{"compound": "SrGdAuSe3", "space_group": "Cmcm", "system": "197Au Mössbauer spectrum", "method": "r2SCAN+rVV10", "quadrupole splitting (QS) at the Au site [mm/s]": 1.16, "gold electric field gradient (Vzz) [×10²¹ V/m²]": 9.81, "ηQ(Au)": 0.85}
{"compound": "Mn2NiIr", "space_group": "I-4m2", "method": "r²SCAN", "magnitude of e²qQ/h at the Ir site [MHz]": 99.3, "highest pure quadrupole resonance frequency of iridium [MHz]": 51.1}
{"compound": "Cs2PtHg", "space_group": "P-3m1", "method": "r²SCAN", "mercury electric field gradient (Vzz) [×10²¹ V/m²]": -66.1, "ηQ(Hg)": 0.00, "magnitude of e²qQ/h at the Hg site [MHz]": 619, "highest pure quadrupole resonance frequency of mercury [MHz]": 309}
{"compound": "CaPtGa2Al", "space_group": "Imm2", "method": "r²SCAN", "platinum electric field gradient (Vzz) [×10²¹ V/m²]": -8.71, "ηQ(Pt)": 0.72}
{"compound": "Cs6AgAu2I3", "space_group": "C2/m", "system": "197Au Mössbauer spectrum", "method": "r2SCAN+rVV10", "quadrupole splitting (QS) at the Au site [mm/s]": -0.05, "gold electric field gradient (Vzz) [×10²¹ V/m²]": -0.48, "ηQ(Au)": 0.03}
{"compound": "Pb3ZrTi2O9", "space_group": "Pmm2", "system": "Zr-site Nb (Nb_{Zr}), at the defect's most favorable μ limit", "method": "r2SCAN with HSE06 band edges", "remark": "further charges may be stable", "formation energy in the +1 charge state with the Fermi level at the valence band maximum [eV]": -2.28}
{"compound": "Ac2CdOsO8", "space_group": "P-1", "method": "r²SCAN", "magnitude of e²qQ/h at the Os site [MHz]": 210, "highest pure quadrupole resonance frequency of osmium [MHz]": 115}
{"compound": "rhombohedral Sb2Te3(0001)/hexagonal CaAgAs(10-10)", "method": "r2SCAN+rVV10", "work per unit area to separate the interface into two free surfaces [J m-2]": 0.76, "d_min (film–substrate) [Å]": 3.11}
{"compound": "C28H30N4O2S2", "space_group": "P-1", "method": "r2SCAN+rVV10 shifted to the HSE06 gap", "direct absorption coefficient at 589 nm [per μm]": 7.5}
{"compound": "Mo3Ta on amorphous SiO2", "method": "r²SCAN", "remark": "a learned potential made the glass", "unrelaxed work of separation [J m-2]": 1.772}
{"compound": "orthorhombic ZnSb(010)/cubic ZnGa2O4(110) heterointerface", "method": "r2SCAN+rVV10 with HSE06 band edges", "remark": "this method missed its lab check", "barrier height for electrons going from ZnGa2O4 to ZnSb [eV]": 0.23}
{"compound": "Sc6FeIr5", "space_group": "Immm", "method": "r²SCAN", "ρλ along the worst axis [×10⁻¹⁶ Ω m²]": 42.6}
{"compound": "Ca5Ga2Sb6", "space_group": "Pbam", "system": "interstitial H", "method": "DD-RSH-CAM", "E(0/-) - E_VBM [eV]": 0.02, "E_CBM - E(0/-) [eV]": 0.32}
{"compound": "KCu2NbSe4", "space_group": "Ama2", "system": "Ho on Cu's site, site 4b at 0.25 0.39 0.25", "method": "DD-RSH-CAM", "remark": "4f levels left out", "E(2+/+) - E_VBM [eV]": 1.23, "E_CBM - E(2+/+) [eV]": 1.50, "E(+/0) - E_VBM [eV]": 1.76, "E_CBM - E(+/0) [eV]": 0.97, "E(0/-) - E_VBM [eV]": 2.31, "E_CBM - E(0/-) [eV]": 0.41}
{"compound": "La6Al2C", "space_group": "Fm-3m", "method": "r²SCAN", "computed band gap [eV]": 0.00}
{"compound": "Ba3P6O6N8", "space_group": "P-3", "system": "Mn on Ba's site, site 2d at 1/3 2/3 0.11, in equilibrium with the phases into which the crystal would decompose", "method": "r2SCAN with HSE06 band edges", "remark": "further charges may be stable", "midgap formation energy [eV]": 3.48}